Simulation summary

Q: What does DFT-r2SCAN give for Ir5In3 [Cmmm]?
A: The formation energy is 0.0 eV per atom.

Q: What does r2SCAN+rVV10 give for C8H14N2O9 [P21]?
A: The formation energy is -0.7 eV per atom.

Q: What does DFT-r2SCAN give for HgSnTeO6 [P-31c]?
A: The formation energy is -1.2 eV per atom.

Q: What does DFT-r2SCAN give for CaLaPt4 [F-43m]?
A: The formation energy is -1.1 eV per atom.

Task: estimate the DFT-r2SCAN result for Tl2Ra3O6 [I4/mmm].
Answer: formation energy -1.9 eV per atom

Q: What does DFT-r2SCAN give for Lu4PuN5 [I4/mmm]?
A: The formation energy is -1.9 eV per atom.

Task: estimate the DFT-r2SCAN result for Sr2MgNi3Ge4 [P-4m2].
Answer: formation energy -0.4 eV per atom

Q: What does r2SCAN+rVV10 give for CsCaHgCl5 [C2/c]?
A: The formation energy is -1.9 eV per atom.

Q: What does r2SCAN+rVV10 give for Tl2InPuBr8 [P2/m]?
A: The formation energy is -1.2 eV per atom.

Task: estimate the r2SCAN+U result for BaWF6 [C2/m].
Answer: formation energy -3.3 eV per atom

Q: What does DFT-r2SCAN give for CaNi2In9 [P6/mmm]?
A: The formation energy is -0.2 eV per atom.

Q: What does DFT-r2SCAN give for Sc6CoRu [I4/mmm]?
A: The formation energy is -0.2 eV per atom.

Q: What does r2SCAN+rVV10 give for Ho2ScIn3Te6 [C2/m]?
A: The formation energy is -1.1 eV per atom.

Q: What does DFT-r2SCAN give for Sr2Au5Ga2 [P4/mmm]?
A: The formation energy is -0.6 eV per atom.

Q: What does DFT-r2SCAN give for Pt2Cu3Au3 [Immm]?
A: The formation energy is -0.1 eV per atom.

Task: estimate the DFT-r2SCAN result for Ca2Al3Si [R-3m].
Answer: formation energy -0.4 eV per atom

Q: What does r2SCAN+rVV10 give for CaHfSb2 [R3m]?
A: The formation energy is -0.9 eV per atom.

Task: estimate the DFT-r2SCAN result for Sc6As3TeSe2 [C2/m].
Answer: formation energy -1.7 eV per atom

Task: estimate the DFT-r2SCAN result for Mg2ZrZn [Pmmm].
Answer: formation energy -0.1 eV per atom

Q: What does DFT-r2SCAN give for La3PtGe3 [C2/m]?
A: The formation energy is -1.1 eV per atom.

Q: What does r2SCAN+rVV10 give for RbMgBrCl2 [P4/mmm]?
A: The formation energy is -2.1 eV per atom.

Task: estimate the r2SCAN+rVV10 result for K2BaSnTe4 [I-42m].
Answer: formation energy -1.2 eV per atom

Task: estimate the DFT-r2SCAN result for Ca3Ta4O12F2 [R-3m].
Answer: formation energy -3.4 eV per atom

Task: estimate the DFT-r2SCAN result for NiAu14Sn [Amm2].
Answer: formation energy 0.0 eV per atom